Simulation summary

Compound & Space group & Method & Bulk modulus [GPa] \\
\hline
Zr$_{2}$CoNi intermetallic & Amm2, #38 & DFT-r2SCAN & 138 \\